DFT results

- InAl₄ intermetallic [#139], Nᵢ[0] defect, 25-atom supercell, In-rich conditions: PBE energy of formation -1.19 eV
- TiAl2 [Cmmm], neutral Al vacancy (site 1 of 3), 36-atom cell, Al-rich: PBEsol energy of formation 2.06 eV
- wolframite-type ScTaO₄, Ta_Sc[0] defect, 24-atom simulation cell, with respect to the elemental phases: r²SCAN energy of formation 4.89 eV
- magnesium zinc tin oxide MgZnSn₂O₆ [#146], V_Sn[0] defect (site 1 of 2), 40-atom simulation cell, with respect to the elemental phases: PBEsol energy of formation 10.23 eV
- ZrAl3-type Pd₃Tl, Tl_Pd[0] defect (site 3 of 3), 32-atom supercell, Pd-rich conditions: r²SCAN energy of formation 1.54 eV
- Li₂RhGa intermetallic [#119], Rh_Ga[0] defect, biaxially strained by -3% in the (001) plane, supercell of 32 atoms, pure-element chemical potentials: SevenNet-0 (machine-learned potential) energy of formation 1.78 eV
- Al₃P₂As [#156], Pᵢ[0] defect, in-plane biaxial strain of -1.2%, (0001) orientation (pseudocubic {111}), 24-atom simulation cell, elemental phases as reference: PET-OMat-S (machine-learned potential) energy of formation 3.32 eV
- GaAl₂AsSb₂ [#8], Sb_As[0] defect, 30-atom simulation cell, with respect to the elemental phases: PBE+D3 (remark: doubtful: it includes the strain energy of another functional's geometry) energy of formation 0.61 eV
- Au₅CuSn₆ intermetallic [#148], V_Au[0] defect (site 3 of 3), 24-atom simulation cell, with respect to the elemental phases: PBEsol energy of formation 0.66 eV
- magnesium aluminum niobium oxide Mg₄AlNbO₈ [#82], Hᵢ[0] defect, 28-atom simulation cell, with respect to the elemental phases: PET-OMat-S (machine-learned potential) energy of formation 0.49 eV
- MoSi₂C₃ [#156], V_Mo[0] defect (site 1 of 2), 48-atom simulation cell, with respect to the elemental phases: PET-OMat-S (machine-learned potential) energy of formation 2.52 eV
- Pt₄CuAl₁₀ intermetallic [#139], V_Al[0] defect (site 1 of 3), 30-atom simulation cell, with respect to the elemental phases: PET-MAD-S 1.6 (machine-learned potential) energy of formation 2.56 eV
- lithium manganese chloride Li₂MnCl₄ [#69], Li_Mn[0] defect, 28-atom simulation cell, with respect to the elemental phases: LDA (remark: doubtful: it includes the strain energy of another functional's geometry) energy of formation -1.85 eV
- HfZrCO [#160], Zr_Hf[0] defect, 28-atom simulation cell, with respect to the elemental phases: PBE (remark: doubtful: it includes the strain energy of another functional's geometry) energy of formation 0.09 eV
- Cr2VO4 [Fd-3m], neutral O vacancy, 28-atom cell, from the pure elements: PBEsol energy of formation 5.11 eV
- yttrium indium aluminum nitride Y₄InAlN₆ [#156], V_N[0] defect (site 4 of 6), 36-atom simulation cell, with respect to the elemental phases: PBEsol energy of formation 3.07 eV
- TiSiO₄ [#187], V_Si[0] defect, 36-atom simulation cell, with respect to the elemental phases: PBE energy of formation 16.14 eV
- SnSi₃Ge₄ [#38], V_Sn[0] defect, 32-atom simulation cell, with respect to the elemental phases: BLYP (remark: doubtful: it includes the strain energy of another functional's geometry) energy of formation 0.92 eV
- SnMoS4 [P-6m2], neutral Mo vacancy, under +2.4% of biaxial strain in the (0001) plane, 24-atom cell, from the pure elements: rev-vdW-DF2 energy of formation 5.39 eV
- Si₃Ge₅ [#215], V_Si[0] defect, 32-atom supercell, Ge-rich conditions: PBE energy of formation 2.64 eV
- hafnium zirconium titanium oxide HfZrTi₂O₈ [#21], V_O[0] defect (next to 2 Ti and 1 Zr), 36-atom simulation cell, with respect to the elemental phases: SevenNet-l3i5 (machine-learned potential) energy of formation 4.47 eV
- Al₂SbBi [#6], V_Sb[0] defect (site 1 of 3), 24-atom simulation cell, with respect to the elemental phases: PBE+D3 (remark: doubtful: it includes the strain energy of another functional's geometry) energy of formation 3.07 eV
- Al₃AsSb₂ [#156], V_Al[0] defect (site 3 of 6), 48-atom simulation cell, with respect to the elemental phases: WC (remark: doubtful: it includes the strain energy of another functional's geometry) energy of formation 2.57 eV
- stishovite (SiO2) [P42/mnm], neutral O vacancy, 24-atom cell, O-rich: PBE (remark: doubtful) energy of formation 6.24 eV
- lithium aluminum selenide LiAlSe₂ [#166], V_Al[0] defect, 28-atom simulation cell, with respect to the elemental phases: SevenNet-0+D3(BJ) (machine-learned potential) energy of formation 4.17 eV
- NaBiTi2O6 [R3], neutral Ti vacancy (6-fold site), 30-atom cell, from the pure elements: r²SCAN energy of formation 13.61 eV
- Cd4Se3Te [P3m1], neutral Se vacancy (site 1 of 3), 32-atom cell, from the pure elements: SCAN (remark: doubtful: it includes the strain energy of another functional's geometry) energy of formation 3.16 eV
- CoTe2 [Pnnm], neutral C interstitial, 24-atom cell, Te-rich: PBE (remark: doubtful: it includes the strain energy of another functional's geometry) energy of formation 4.22 eV
- Hf₄C₃N [#221], V_Hf[0] defect (next to 6 C), 32-atom simulation cell, with respect to the elemental phases: PBE energy of formation 8.10 eV
- Pt₁₀Tl₂AsP [#47], Ptᵢ[0] defect, 28-atom simulation cell, with respect to the elemental phases: MACE-MPA-0 (machine-learned potential) energy of formation 2.35 eV
- TiNbAl₆ intermetallic [#65], V_Nb[0] defect, 32-atom simulation cell, with respect to the elemental phases: PBEsol energy of formation 2.69 eV
- HfZr₄C₂N₃ [#8], Zrᵢ[0] defect, 30-atom simulation cell, with respect to the elemental phases: r²SCAN (remark: doubtful: it includes the strain energy of another functional's geometry) energy of formation 10.79 eV